DFT results

| Crystal | Symmetry | Method | Bulk modulus [GPa] |
|---|---|---|---|
| LaY$_{3}$O$_{6}$ | R3, rhombohedral | r2SCAN | 136 |
| HfZnAsN | R$\bar{3}$m, rhombohedral | r2SCAN | 124 |
| Ta2O5 | C2221 | r2SCAN | 210 |
| KNa$_{2}$PO$_{4}$ | I$\bar{4}$2m, tetragonal | r2SCAN | 53 |
| CsSc$_{2}$ThTe$_{2}$ | P4mm, tetragonal | r2SCAN | 37 |
| Ga$_{2}$Al$_{2}$GeSb$_{2}$Te | C2, monoclinic | r2SCAN+rVV10 | 56 |
| Ca$_{9}$ReO$_{9}$ | P4/nmm, tetragonal | r2SCAN | 125 |
| Mg$_{2}$ZnN$_{2}$ | Ibca, orthorhombic | r2SCAN | 129 |
| Pt$_{3}$Ga$_{5}$Ge | P3m1, trigonal | r2SCAN | 129 |
| Sc$_{6}$Ge$_{2}$VS$_{6}$ | Fm$\bar{3}$m, cubic | r2SCAN | 87 |
| Ti$_{4}$Mo$_{3}$Co | R$\bar{3}$m, rhombohedral | r2SCAN | 168 |
| K$_{2}$Li$_{3}$Ba$_{2}$Al$_{3}$As$_{6}$ | P$\bar{4}$m2, tetragonal | r2SCAN+rVV10 | 43 |